Calculated properties

According to transition-state theory on optB88-vdW//r2SCAN+rVV10, MoF6 adsorbed on a full inhibitor layer of (dimethylamino)trimethylsilane (bound by SiMe3(NMe2) + H* → SiC3H9* + C2H7N; 2.8 per nm²), less one molecule per cell, on amorphous SiO2 with 4.1 OH per nm² (1.45 nm² cell) (remark: not checked against measurements; one patch of a glass that a learned potential made; the slab has a lower form; with estimated vibrations) has a log10(k_des/s⁻¹) for molecular desorption at 250 °C of 11.7, a log10(k_des/s⁻¹) for molecular desorption at 400 °C of 12.5 and a log10(k_des/s⁻¹) for molecular desorption at 550 °C of 13.0.
At the DFT-r2SCAN level, a Zn atom (bonded to 5 O; to 4 O without the defect; 3.31 Å from the defect) at an O vacancy holding one H (charge -1; as H on metal; the missing O was bonded to 1 In, 1 Ga and 2 Zn; nearest metals Ga at 1.5 Å, In at 1.9 Å, Zn at 2.2 Å, In at 3.0 Å and In at 3.6 Å) in amorphous oxide with a metal composition of In:Ga:Zn = 2:1:2 (remark: such values missed their lab check; a learned potential made the glass; metals trap two of the electrons, and in HSE06 such forms are almost never as stable as charge +1; the sign means little, as η is near 1) shows an electric quadrupole interaction constant C_Q(⁶⁷Zn) of -5.8 MHz and an EFG asymmetry parameter η of 0.96.
According to one-shot HSE06 on r2SCAN+rVV10 orbitals and geometries, Pmn21-HfO2 (polar orthorhombic) as a freestanding (101) slab 5 cation layers thick (indexed with a = 3.4 Å, b = 5.1 Å, c = 3.8 Å, no adsorbates, positive and negative faces defined by the polarization of the unrelaxed slab) (remark: not checked against measurements; the film left that phase as it relaxed, and what it became depends on the search) has a surface excess energy per unit area relative to the parent crystal, averaged over both sides of 1.259 J m⁻² and an energy difference E − Em (m: bulk monoclinic P21/c phase) of 547.0 meV per cation.
At the r2SCAN+rVV10 level, Ce-doped monoclinic HfO2 (P21/c, 12.5% of cation sites) with the dopants successively filling adjacent cation planes perpendicular to the a axis of the polar phase (relaxed lattice, Hf28Ce4O64 simulation cell) shows an average AIM (Bader) charge of Ce of 2.41 e, an average AIM (Bader) charge of Hf of 2.72 e and an average AIM (Bader) charge of O of -1.34 e.
At the scalar-relativistic Hartree-Fock level, a free pair of neutral lutetium and gold atoms (head-on approach along the lowest potential curve found, at the stated c.m. energy) (remark: not checked against measurements) shows an apsis of the collision at 1000 eV of 0.764 Å and an apsis of the collision at 3000 eV of 0.581 Å.
According to rev-vdW-DF2, cleavage of hydrogen from surface-bound CNH, with CN and H both staying adsorbed, on C54-TiSi2(111) terminated by silicon has a transition-state N–H bond length for the bond being broken of 1.50 Å, a magnitude of the TS imaginary frequency with the slab atoms held fixed of 1063 1/cm, a net QTAIM charge on the adsorbate in the transition state of -2.25 e and a ZPE(TS) − ZPE(reactant state) of -0.20 eV.
At the CCSD(T)//ωB97X-D3(BJ) level, the gas-phase dissociative electron attachment e⁻ + SbOBr → SbBr⁻ + O (remark: not checked against measurements) shows a thermochemical onset at 0 K of 2.90 eV.
At the r2SCAN+rVV10 level, wurtzite ZnO with 50% Mg on the cation sublattice (cell and ions relaxed to zero stress, one Zn24Mg24O48 SQS cell, single ferroelectric domain) (remark: not checked against measurements) shows a piezoelectric coefficient e33 of 1.54 C/m², a piezoelectric coefficient e31 of -0.66 C/m², a piezoelectric coefficient e15 of -0.46 C/m² and a clamped-film piezoelectric coefficient e31,f of -1.57 C/m².
According to rev-vdW-DF2//r2SCAN+rVV10, the reaction Hf(NMe2)4 → C8H23HfN4* + H* (by C-H scission; Hf(NMe2)4 = tetrakis(dimethylamido)hafnium) at a full inhibitor layer of 1,3-dimethylimidazol-2-ylidene (bound by IMe → C5H7N2* + ½ H2; 3.4 per nm²) on Cu (111), bare (1.48 nm² surface unit cell) (remark: not checked against measurements; a product has no bond to the surface, and might desorb; the inhibitors move aside, over an unknown barrier) has a final-state energy with products adsorbed, relative to reactants at infinite separation of 0.62 eV.
At the DFT-r2SCAN level, an O atom (bonded to 2 In and 1 Ga; 2.20 Å from the defect) at interstitial H (charge +1; as a hydroxyl; nearest metals Ga at 2.6 Å, Zn at 2.7 Å, In at 2.7 Å, In at 3.0 Å and In at 3.0 Å) in amorphous InGaZnO4 (cooled at 270 K/ps) (remark: not checked against measurements; a learned potential made the glass; includes a lasting rearrangement of the glass; without the cell's charged background, about 0.2 eV higher per unit of positive charge; with the core hole its sign may differ) shows an initial-state O 1s core-level binding energy shift relative to the O average in the defect-free film of 0.17 eV and an initial-state oxygen 1s core-electron binding energy minus that of the same atom without the defect of -0.31 eV.
At the r2SCAN ΔSCF on r2SCAN+rVV10 geometries level, a surface O atom (bonded to Al, and to B of the adsorbate; 0.3 Å above the adsorbate-free surface's top heavy atom) beside reacted BCl3 (split into BCl2 (on O) and Cl (on Al)) on amorphous Al2O3 with 7.2 F atoms/nm² (coverage 0.90 × 10¹⁴ cm⁻²) (remark: its lab check passed, but had no case like this; one small patch, and a learned potential made the glass; the surface is metastable, as it has a lower form; other products may be lower) shows an EB(O 1s) (adsorbate-free surface E_vac = 0, calibrated to one experimental line) of 538.26 eV, a ΔEB(O 1s) relative to the substrate line of 0.54 eV, an initial-state contribution to the O 1s core-level shift relative to the substrate peak of -0.09 eV and a final-state contribution to the O 1s core-level shift relative to the substrate peak of 0.63 eV.
At the DFT-r2SCAN level, an Al-on-Zr substitution next to a H interstitial defect in monoclinic ZrO2 [P2_1/c, monoclinic] (q = 0) shows an atoms-in-molecules (AIM) charge of one oxygen atom 1.2 Å from the defect's center of -1.39 e, an atoms-in-molecules (AIM) charge of one oxygen atom 1.6 Å from the defect's center of -1.40 e, an atoms-in-molecules (AIM) charge of one oxygen atom 2.2 Å from the defect's center of -1.43 e, an atoms-in-molecules (AIM) charge of one oxygen atom 2.3 Å from the defect's center of -1.38 e, an atoms-in-molecules (AIM) charge of one oxygen atom 2.7 Å from the defect's center of -1.44 e and an atoms-in-molecules (AIM) charge of one oxygen atom 2.8 Å from the defect's center of -1.29 e.